CdInAlO4 (R3m), Sn substituting for Al, 1 in 4 by GGA-PBE → substitution energy 4.30 eV
NiO (R-3m), copper at the nickel position, 1 in 14 by GGA-PBEsol (remark: doubtful: it includes the strain energy of another functional's geometry) → substitution energy 0.47 eV